* InNaSi2O6 clinopyroxene: r2SCAN+rVV10 magnetic moment per atom 0.00 μB per atom
* Fe8Si (I4/mmm): r²SCAN magnetic moment per atom 2.29 μB per atom
* Cu2SiS3 (Cmc21): r2SCAN+rVV10 magnetic moment per atom 0.00 μB per atom
* Ba3N2 (R-3c): r²SCAN magnetic moment per atom 0.00 μB per atom
* Cs2ZnTe (Fm-3m): r2SCAN+rVV10 magnetic moment per atom 0.00 μB per atom
* Ga5Ni6Ce3 (Immm): r²SCAN (remark: the magnetic order is undecided) magnetic moment per atom 0.00 μB per atom
* Ti3FeKO8 (Cm): r2SCAN+U magnetic moment per atom 0.00 μB per atom
* orthorhombic TiLaO3: r²SCAN magnetic moment per atom 0.00 μB per atom [observed: TiLaO3 (phase not stated): saturation moment per atom = 0.0014 μB (polycrystal, 4.2 K, weak ferromagnet, approximate value)]
* α-PbO2-type CaCl2: r²SCAN magnetic moment per atom 0.00 μB per atom
* SnLi2N2 (P-3m1): r²SCAN magnetic moment per atom 0.00 μB per atom
* Bi2O3 (P-3m1): r²SCAN magnetic moment per atom 0.00 μB per atom
* Mo2V3B6 (Cmmm): r²SCAN magnetic moment per atom 0.00 μB per atom
* garnet-type Al2Mn3Ge3O12: r2SCAN+U (remark: the magnetic order is undecided) magnetic moment per atom 0.00 μB per atom
* double perovskite YNaCs2Cl6: r2SCAN+rVV10 magnetic moment per atom 0.00 μB per atom
* SnBeAg2Te4 (I-4): r2SCAN+rVV10 magnetic moment per atom 0.00 μB per atom
* Rh6CaSi3As (P-6m2): r²SCAN magnetic moment per atom 0.00 μB per atom
* rhombohedral AlBiO3: r2SCAN+rVV10 magnetic moment per atom 0.00 μB per atom
* Ti3NbAu2C2 (P3m1): r²SCAN magnetic moment per atom 0.00 μB per atom
* Ga2MgTe4 (I-4): r2SCAN+rVV10 magnetic moment per atom 0.00 μB per atom
* PbCaTe2 (P4/nmm): r2SCAN+rVV10 magnetic moment per atom 0.00 μB per atom
* TiLiKF6 (P312): r²SCAN magnetic moment per atom 0.00 μB per atom
* SrRbBr3 (Cmcm): r²SCAN magnetic moment per atom 0.00 μB per atom
* CoLa8BaSi6O26 (P3): r²SCAN (remark: the magnetic order is undecided) magnetic moment per atom 0.07 μB per atom
* BiLaOSe2 (P4/nmm): vdW-DF3-opt2 magnetic moment per atom 0.00 μB per atom
* PbTi4C3 (R-3m): r²SCAN magnetic moment per atom 0.00 μB per atom
* AlMn2C (P63/mmc): r²SCAN magnetic moment per atom 0.00 μB per atom
* CoO2 (C2/m): r2SCAN+U magnetic moment per atom 0.00 μB per atom
* SnMgCu2Te4 (I-4): r2SCAN+rVV10 magnetic moment per atom 0.00 μB per atom
* D8m V5Si3: r²SCAN magnetic moment per atom 0.00 μB per atom
* Sn4InTe5 (R-3m): r²SCAN magnetic moment per atom 0.00 μB per atom
* L10 IrTi: r²SCAN magnetic moment per atom 0.00 μB per atom
* Ca4Sb2Te (I-42d): r2SCAN+rVV10 magnetic moment per atom 0.00 μB per atom